Simulation summary

An ultrathin sheet of Nb2Se (P4/nmm, tetragonal) (layer count 3) was studied in HSE06+D3(BJ), where its theoretical band gap E_g equals 0.00 eV.
RuPtO4 (P2_1/c, monoclinic) was studied in HSE06 (remark: doubtful), where its theoretical band gap E_g equals 0.43 eV.
ordered MgSe0.5S0.5 (P-4m2, tetragonal) was studied in HSE06, where its theoretical band gap E_g equals 3.84 eV.
A (11-20)-oriented surface of PdZnF6 (R-3, rhombohedral) (d_slab = 5.0 Å) was studied in HISS, where its theoretical band gap E_g equals 4.47 eV.
Within MGGAC, Ca2YAg (P4mm, tetragonal) is found to have a theoretical band gap E_g of 0.00 eV.
Within HSE06, InGa2AlP4 (P-42m) is found to have a theoretical band gap E_g of 2.24 eV.
Within MS0, a (001)-oriented surface of BaSnS3 (Pnma, orthorhombic) (d_slab = 7.3 Å) is found to have a theoretical band gap E_g of 1.58 eV.
Within r2SCAN+D3(BJ), an ultrathin sheet of MnCoS2 (P-4m2, tetragonal) (layer count 3) is found to have a theoretical band gap E_g of 0.00 eV.
A film, in (100) orientation, of Rh6CoPt2 (thickness ≈ 11 Å, indices referred to the ordered cell) was studied in HISS, where its theoretical band gap E_g equals 0.00 eV.
Within GW (G0W0@PBE), a (010)-oriented surface of YInSe3 (P2_1/m, monoclinic) (d_slab = 4.1 Å) is found to have a theoretical band gap E_g of 3.78 eV.
A (100)-oriented surface of Mn2CrCGe (I4/mcm, tetragonal) (d_slab = 7.8 Å) was studied in HSE06, where its theoretical band gap E_g equals 0.00 eV.
A (100)-oriented surface of LaRhNiGa2 (P4/nmm, tetragonal) (d_slab = 8.5 Å) was studied in PBEsol, where its theoretical band gap E_g equals 0.00 eV.
A (010)-oriented surface of IrNi5Zn6 (Cmmm, orthorhombic) (d_slab = 6.1 Å) was studied in HSE06, where its theoretical band gap E_g equals 0.00 eV.
CuIn3P2S2 (P-4m2, tetragonal) was studied in HSE06, where its theoretical band gap E_g equals 1.05 eV.
A (100)-oriented surface of Sr2Pt4Si3 (I-4m2, tetragonal) (d_slab = 6.2 Å) was studied in HSE06, where its theoretical band gap E_g equals 0.00 eV.
Mg3Sc4 (Fmmm) was studied in r2SCAN, where its theoretical band gap E_g equals 0.00 eV.